[r2SCAN] Pd4Cu7Au in P-3m1: Im ε_inter at ħω = 3 eV = 9.2, Im ε_inter at ħω = 5 eV = 5.5
[r2SCAN] Mg5Ga6 in P6_3/mcm: 4s-projected local density of states at the Fermi level per eV per gallium atom = 0.080, 4p-projected local density of states at the Fermi level per eV per gallium atom = 0.45
[r2SCAN] YIrH3 in Cmcm: volume per atom = 10.1 A^3/atom
[r2SCAN+rVV10] Ba3MnS5 in I4/mcm: electron density-of-states effective mass = 4.8 mₑ, effective density of states at the conduction band edge at 300 K = 2.6e+20 cm^-3, gap to the next-higher conduction band in the same spin channel = 0.00 eV, effective mass of holes = 2.0 mₑ, m*_DOS,h = 3.4 mₑ, effective density of states in the valence band at 300 K = 1.6e+20 cm^-3
[r2SCAN] V2PtC in R-3m: average Bader volume of V = 8.6 Å³, average Bader volume of Pt = 19.6 Å³, average Bader volume of C = 10.1 Å³
[r2SCAN] Ca2Pd3AgGe4 in P-4m2: volume per atom = 19.2 A^3/atom
[r2SCAN] ScAu2In in Fm-3m: shortest Au–In distance = 2.92 Å, shortest Sc–Au distance = 2.92 Å
[r2SCAN+rVV10] InBi4 in C2/m (remark: metallic, and in good metals electrons carry most of the heat): longitudinal wave speed cL = 1.96 km s⁻¹, transverse elastic wave velocity vt = 0.80 km s⁻¹, average acoustic velocity = 0.91 km s⁻¹, θD = 83 K, minimum lattice thermal conductivity κ_min = 0.19 W/(m K)
[r2SCAN+rVV10] K2SnAsH in P2_1/m: me* = 0.22 mₑ
[r2SCAN] SrCaSn3 in Cmcm: resistivity–mean free path product along the worst axis = 91.7 ×10⁻¹⁶ Ω m²
[r2SCAN] Ca3Au4Al7 in C2/m: density of states at the Fermi level = 0.35 per eV per atom
[r2SCAN] Co5Ni in Cmmm: real part of the relative permittivity at 633 nm = -11, imaginary part of the relative permittivity at 633 nm = 19
[r2SCAN] La4IrSn2 in C2/m: G = 23.8 GPa, E-modulus = 62.4 GPa, Poisson's ratio ν = 0.31, theoretical density = 7.46 g/cm3, inverse volume compressibility = 53.6 GPa, elastic anisotropy index Aᵁ = 0.24
[r2SCAN] Mg2Au3Ga2 in C2/m: wavelength at the reflectance minimum = 560 nm, reflectivity at the bottom of the spectral dip = 59 %
[r2SCAN] LiAcP4O12 in C2/c: energy above the convex hull = 0.0 meV per atom, E_coh per atom = 5.62 eV/atom, theoretical density = 3.74 g/cm3, heat of formation with spin-orbit effects included = -2.688 eV/atom
[r2SCAN+rVV10] C11H8ClN3O in P-1: shortest H–N distance = 1.02 Å, shortest C–H distance = 1.08 Å, shortest C–O distance = 1.23 Å, shortest C–N distance = 1.33 Å, C–C nearest-neighbor distance = 1.39 Å, shortest C–Cl distance = 1.74 Å
[r2SCAN] RbCuRu2O8 in R-3: E_form = -0.99 eV/atom
[r2SCAN+rVV10] Na3Bi2MnSe6 in P-1: magnetic moment = 0.33 μB/atom
[r2SCAN+U] BaLa3Cr3TiO12 in Pmmm: average Bader volume of Ba = 20.0 Å³, average Bader volume of La = 17.6 Å³, average Bader volume of Cr = 7.1 Å³, average Bader volume of Ti = 6.5 Å³, average Bader volume of O = 11.5 Å³
[r2SCAN] Ti2Cu3Al in P6_3/mmc: μ_Ti = 1.09 μB, μ_Cu = 0.07 μB
[r2SCAN+rVV10] Tl2GeS3 in P-1: C45 = -0.6 GPa, C46 = 0.5 GPa, C56 = -0.3 GPa
[r2SCAN] ordered CaGa1.5Al2.5 in P-4m2: bulk modulus B = 62 GPa
[r2SCAN] Y4CuC2S in P-6m2: 4d-projected local density of states at the Fermi level per eV per yttrium atom = 0.43, 3d-projected local density of states at the Fermi level per eV per copper atom = 0.042, 2p-projected local density of states at the Fermi level per eV per carbon atom = 0.047, 3p-projected local density of states at the Fermi level per eV per sulfur atom = 0.020
[r2SCAN] SrZn5 in Cmcm: Im ε_inter at ħω = 3 eV = 17, Im ε_inter at ħω = 5 eV = 3.7
[r2SCAN] ZrFe4B in P6/mmm: shortest Fe–B distance = 2.08 Å, Fe–Fe nearest-neighbor distance = 2.45 Å, shortest Zr–B distance = 2.84 Å, shortest Zr–Fe distance = 2.84 Å
[r2SCAN] ordered BaIn0.5Ga1.5Ge2 in P-4m2 (remark: metallic, and in good metals electrons carry most of the heat): B/G ratio = 2.99, longitudinal wave speed cL = 3.52 km s⁻¹, transverse elastic wave velocity vt = 1.69 km s⁻¹, average acoustic velocity = 1.90 km s⁻¹, θD = 196 K, minimum lattice thermal conductivity κ_min = 0.46 W/(m K)
[r2SCAN] Nd3O3(PO4) in C2/m: mean Bader effective charge QB of Nd = 2.22 e, mean Bader effective charge QB of P = 3.86 e, mean Bader effective charge QB of O = -1.50 e
[r2SCAN] La2FeZnN in P4/mmm: largest magnetic moment from the spin density integrated over an atomic sphere = 2.22 μB
[r2SCAN] SrGa2Ge2 in P-3m1: calculated energy gap = 0.00 eV
[r2SCAN] NbO-type WN: real part of the relative permittivity at 633 nm = 13, imaginary part of the relative permittivity at 633 nm = 16
[r2SCAN] CaCu5Ga2 in Immm: intensity reflection coefficient at 450 nm = 57 %, intensity reflection coefficient at 550 nm = 76 %, intensity reflection coefficient at 633 nm = 84 %, intensity reflection coefficient at 650 nm = 84 %
[r2SCAN] CaAu6Ge2 in P4/mmm: Im ε_inter at ħω = 3 eV = 11, Im ε_inter at ħω = 5 eV = 5.2